WC predicts that a 2D sheet of SnTiS₄ (ε_biax = +2.4% in plane) has an electron affinity of 6.4 eV.
PBEsol predicts that a 2D sheet of In₆TeSSe₄ (uniaxially strained in-plane by +3.2%, normal to a shortest lattice vector) (remark: doubtful) has an electron affinity of 4.4 eV.
HSE06 gives a 2D sheet of ordered Sn₀.₅Si₀.₅S₀.₅Se₁.₅ (ε_biax = +1.2% in plane) (remark: doubtful) an electron affinity of 5.5 eV.
WC predicts that a sheet of In2Ga2Se3Te (remark: doubtful) has an electron affinity of 3.9 eV.
PBE0@PBE predicts that a sheet of In2SeS (+4% uniaxial strain in its plane, at right angles to a shortest lattice vector, other dimensions held) has an electron affinity of 4.0 eV.
LAK gives a 2D sheet of BiSbTa₂O₄S₄ (remark: doubtful) an electron affinity of 3.7 eV.
PBE predicts that a 2D sheet of SnSSe (remark: doubtful) has an electron affinity of 5.4 eV.
PBE predicts that a 2D sheet of ScSbTe₃ has an electron affinity of 4.8 eV.
PBEsol predicts that a 2D sheet of Bi₅SbSeTe₈ has an electron affinity of 4.5 eV.
HSE06 predicts that a 2D sheet of bismuth(III) telluride has an electron affinity of 4.2 eV.
WC predicts that a 2D sheet of Sn₃ZrS₈ has an electron affinity of 6.0 eV.
LAK predicts that a 2D sheet of SnPbO₂ (ε_biax = +1% in plane) (remark: doubtful) has an electron affinity of 3.3 eV.
PBE gives a 2D sheet of ordered MoS₀.₅Se₁.₅ (uniaxial strain ε_xx = +1.6%, x ∥ shortest lattice vector) (remark: doubtful) an electron affinity of 3.9 eV.
LDA gives a 2D sheet of molybdenum(VI) oxide an electron affinity of 7.0 eV.
SCAN predicts that a 2D sheet of MoSTe (remark: doubtful) has an electron affinity of 3.4 eV.
PBE+SOC predicts that a sheet of GaS (+1.5% uniaxial strain in its plane, at right angles to a shortest lattice vector, other dimensions held) has an electron affinity of 3.8 eV.
r2SCAN gives a sheet of SnSe an electron affinity of 3.3 eV.
PBEsol predicts that a 2D sheet of ordered W₀.₅Mo₀.₅S₁.₂₅Se₀.₇₅ (in-plane uniaxial ε = +3.6%, ⊥ shortest lattice translation, other dimensions kept constant) (remark: doubtful) has an electron affinity of 3.9 eV.
HSE06 predicts that a 2D sheet of stannous oxide (ε_biax = -1% in plane) has an electron affinity of 2.7 eV.
PBE gives a 2D sheet of ordered Hf₀.₂₅Ti₀.₇₅Se₁.₅S₀.₅ (in the unit cell of HfSn₃Se₆S₂) an electron affinity of 5.4 eV.
r²SCAN+D3(BJ) gives a sheet of GaSe an electron affinity of 3.5 eV.
HSEsol predicts that a 2D sheet of BiSbTe₃ (ε_biax = +3.2% in plane) (remark: doubtful) has an electron affinity of 4.9 eV.
MS2 gives a 2D sheet of phosphorus (ε_biax = +1.6% in plane) an electron affinity of 3.8 eV.
PW91 gives a 2D sheet of ordered W₀.₅Mo₀.₅Se₂ (ε_biax = +1% in plane) an electron affinity of 3.9 eV.
PBE predicts that a 2D sheet of ZnTeO₄ (in the unit cell of ZnWO₄) has an electron affinity of 6.0 eV.
HSE06@PBE gives a 2D sheet of germanium monoselenide an electron affinity of 3.1 eV.
HSE06@PBE predicts that a 2D sheet of ordered In₀.₅Ga₀.₅Se (uniaxial strain ε_xx = +3.2%, x ∥ shortest lattice vector) (remark: doubtful) has an electron affinity of 4.0 eV.
HSE06@PBE predicts that a 2D sheet of BiSrSe₂F has an electron affinity of 4.3 eV.
LDA predicts that a 2D sheet of ordered W₀.₅Mo₀.₅Te₂ (ε_biax = +1.6% in plane) has an electron affinity of 4.0 eV.
r2SCAN predicts that a 2D sheet of ordered Bi₂S₁.₅Te₁.₅ has an electron affinity of 4.9 eV.
LDA gives a 2D sheet of SnMgS₂ (uniaxial strain ε_xx = +1%, x ∥ shortest lattice vector) (remark: doubtful) an electron affinity of 4.7 eV.
AM05 predicts that a 2D sheet of Re₂Mo₂WS₁₀ (ε_biax = +1.2% in plane) has an electron affinity of 4.3 eV.